DFT results

| formula | system | method | remark | stable charge with the Fermi level at the VBM of amorphous InGaZnO4 [e] | stable charge with the Fermi level at the CBM of amorphous InGaZnO4 [e] |
|---|---|---|---|---|---|
| C replacing O, with added H, close to the interface of the a-SiO2/a-InGaZnO4 heterostructure, model no. 2 | d_int = 1.7 Å (in a-SiO2, from interface #1) | hybrid DFT (HSE06) | one site in one model; shallow levels aren't counted; the passivant doesn't stay bonded at the defect; includes a wider rearrangement of the stack | 4 | 1 |
| O vacancy with added N near the amorphous Al2O3/amorphous InGaZnO4 interface | d_int = 2.0 Å (in a-Al2O3, from interface #2) | hybrid DFT (HSE06) | one site in one model; shallow levels aren't counted; its depth differs with its charge | 3 | 0.00 |